Computed values

formula, symmetry, case, method, remark, electron work function [eV]
Al₂Co₃Cu, P3m1, "(112̄0) face, 5.2 Å thick layer", r2SCAN meta-GGA, doubtful, 4.23
In₂Nb₅, C2/m, "(100) face, 5.0 Å thick layer", DFT (PBEsol), -, 3.77
ordered CaGa₁.₅Al₀.₅, Cm, "(010) face, 6.7 Å thick layer", OFR2, -, 3.74
Ge₂NiY, Cmcm, "(001) face, 8.3 Å thick layer", DFT-LDA, -, 4.23